Calculated properties

We ran DFT (r2SCAN) on La3RuIn [No. 11] and found that its absorptive part of the interband relative permittivity at 0.5 eV is 54, its absorptive part of the interband relative permittivity at 0.75 eV is 44, its absorptive part of the interband relative permittivity at 1 eV is 34, its absorptive part of the interband relative permittivity at 1.25 eV is 28, its absorptive part of the interband relative permittivity at 1.5 eV is 25 and its absorptive part of the interband relative permittivity at 2 eV is 23.